According to PBE, a two-dimensional structure of bismuth tribromide has an electron affinity χ of 4.32 eV.
At the r2SCAN level, a two-dimensional structure of CdGeBr6 shows an electron affinity χ of 5.40 eV.
At the HSEsol level, a two-dimensional structure of ordered MoS1.5Se0.5 (remark: doubtful) shows an electron affinity χ of 3.75 eV.
According to HSE06@PBE, a two-dimensional structure of ordered GeS0.5Se0.5 (ε_biax = +1% in plane) has an electron affinity χ of 3.11 eV.
At the LDA level, a two-dimensional structure of MgSnS2 (uniaxially strained by +4% along a shortest lattice vector, transverse dimensions unchanged) (remark: doubtful) shows an electron affinity χ of 4.92 eV.
At the PBEsol level, a sheet of SnPtS4 (+3% uniaxial strain along a shortest lattice vector) shows an electron affinity χ of 4.92 eV.
According to LAK, a two-dimensional structure of antimony oxysulfide (+2.4% in-plane uniaxial strain perpendicular to the shortest lattice vector) has an electron affinity χ of 3.15 eV.
At the WC level, a two-dimensional structure of HfSSe (remark: doubtful) shows an electron affinity χ of 4.94 eV.
At the PBEsol level, a two-dimensional structure of lead sulphide shows an electron affinity χ of 2.88 eV.
At the PBEsol+D3 level, a two-dimensional structure of Zn2PBr (uniaxially strained by -1.5% along a shortest lattice vector) (remark: doubtful) shows an electron affinity χ of 3.79 eV.
At the r2SCAN level, a two-dimensional structure of ordered TiS0.25Se1.75 (with the lattice vectors of Sn4SSe7) shows an electron affinity χ of 5.42 eV.
According to HSE06@PBE, a two-dimensional structure of SnPS3 has an electron affinity χ of 3.97 eV.
According to PBE, a two-dimensional structure of ZnSnBr6 (with the lattice vectors of ZnGeBr6) has an electron affinity χ of 5.07 eV.
At the PBE level, a two-dimensional structure of ScTeCl shows an electron affinity χ of 4.90 eV.
At the HSE06 level, a two-dimensional structure of ReNbS2Te2 (ε_biax = +3.6% in plane) (remark: doubtful) shows an electron affinity χ of 3.87 eV.
At the rVV10 level, a two-dimensional structure of ordered W0.5Mo0.5O3 (ε_biax = +1.5% in plane) (remark: doubtful) shows an electron affinity χ of 7.22 eV.
According to PBE, a sheet of TiSnS4 (on the lattice of ZrSnS4) has an electron affinity χ of 6.34 eV.
According to PBE0@PBE, a two-dimensional structure of ordered AlTe0.5Se0.5 (remark: doubtful) has an electron affinity χ of 3.12 eV.
According to LDA, a two-dimensional structure of AsP has an electron affinity χ of 4.04 eV.
According to PBE, a two-dimensional structure of cadmium(II) bromide has an electron affinity χ of 4.05 eV.
According to PBEsol, a two-dimensional structure of chromium trichloride (ε_biax = +1.5% in plane) has an electron affinity χ of 4.81 eV.
At the HSE06@PBE level, a two-dimensional structure of germanium monoselenide (uniaxially strained by +2.25% along a shortest lattice vector) shows an electron affinity χ of 3.33 eV.
At the LDA level, a two-dimensional structure of molybdenum(IV) sulfide (+0.8% in-plane uniaxial strain perpendicular to the shortest lattice vector) shows an electron affinity χ of 4.20 eV.
According to HSEsol, a two-dimensional structure of InGaSSe (remark: doubtful) has an electron affinity χ of 3.64 eV.